First-principles data

## (11-20) rhombohedral La2Rh3Cu surface [R-3m, No. 166]
r²SCAN results
surface energy per unit area: 1.33 J/m2

## chalcopyrite CuGaSe2
HSE06+D3 results
calculated minimum vertical gap between the valence and conduction bands: 1.55 eV
calculated band gap including spin-orbit coupling: 1.48 eV
mass density: 5.71 g cm⁻³
decomposition energy ΔE_d (compound minus competing phases): -73 meV/atom
observed: band gap 1.6 eV, band gap 1.63 eV, density 5.56 g/cm³ (chalcopyrite)

## tetragonal Ag2HgGeSe4 [I-42m, No. 121]
HSE06 results
calculated electronic band gap: 0.49 eV

## Mg2CdSe3 [Cc]
r2SCAN+rVV10 results
magnetization M: 0.00 Bohr magnetons per atom

## monoclinic Li16Fe8B7CO32 [C2, No. 5]
HSE06 results
mass density: 3.20 g cm⁻³
decomposition energy ΔE_d (compound minus competing phases): 64 meV/atom

## Co3Ir [Pm-3m]
r²SCAN results
bulk modulus B_0: 226 GPa

## ZnSc2S4 [Fd-3m]
r2SCANh results
ΔE_f: -1.90 eV atom⁻¹

## monoclinic PbSe3 [P21/m, No. 11]
optB86b-vdW results
mean atomic volume: 29.2 Å³ per atom

## orthorhombic CaFe3O5 [Cmcm, No. 63]
r2SCAN (on a learned potential's structures, which DFT didn't relax again where its forces were small, with any size correction from that potential's own relaxations) results
interstitial Cu migration barrier along the lowest-energy path: 1.559 eV

## monoclinic Li2ZnGeO4 [Pc, No. 7]
TASK results
calculated min. direct gap minus E_g (TASK mGGA): 0.00 eV

## (101) orthorhombic PtSi surface
r²SCAN results
non-dissociative H2S adsorption energy with the r2SCAN functional: -0.81 eV

## triclinic Lu24YCu23O72 [P-1, No. 2]
r2SCAN+U results
mass density: 8.70 g cm⁻³
decomposition energy ΔE_d (compound minus competing phases): 91 meV/atom